Simulation summary

Within DFT-PBEsol, Co3Na2P2Cl2 (#15) is found to have a mean distance from the Co site to its first shell of neighbours of 2.348 Å.

Co2GeSi (#4) was studied in DFT-PBE, where its mean distance from the Co site to its first shell of neighbours equals 2.537 Å.